Simulation summary

Zn(0001) on a CaSb2O6(10-11) substrate by r²SCAN+rVV10 => shortest nearest-neighbour distance across the interface 1.92 Å, interfacial dipole energy -0.89 eV
Ga2AsP(001) [zincblende (100)]/GaAs(100) interface, lattice match 2 by r²SCAN+rVV10 with dielectric-dependent hybrid r²SCAN band edges (remark: not checked against measurements) => band offset VBM(Ga2AsP) − VBM(GaAs) -0.18 eV, band offset CBM(Ga2AsP) − CBM(GaAs) 0.32 eV
P63/mmc MnTe(0001) on P63/mmc Sc2O2S(0001) by r²SCAN+rVV10 with HSE06 band edges => band offset VBM(MnTe) − VBM(Sc2O2S) 0.36 eV, band offset CBM(MnTe) − CBM(Sc2O2S) -1.82 eV
Pbca PdS2(001) on R-3m SrCN2(01-12) by r²SCAN+rVV10 => work of separation 0.37 J/m^2, shortest nearest-neighbour distance across the interface 2.87 Å, interfacial dipole energy 0.43 eV